DFT results

Calculations on a N_3≡Ge configuration, Ge substituting for the dangling-bond Ga, near the interface of SiO₂ on the polar GaN faces (0.6 Å into the GaN from interface 1, the Ga face, (0001), of GaN against SiO2) with r²SCAN (remark: one site in one model; not checked against measurements) yield a passivation reaction energy (negative if exothermic) exchanging atoms with Ge and α-Ga (Fermi level at mid-gap of GaN) of 1.15 eV.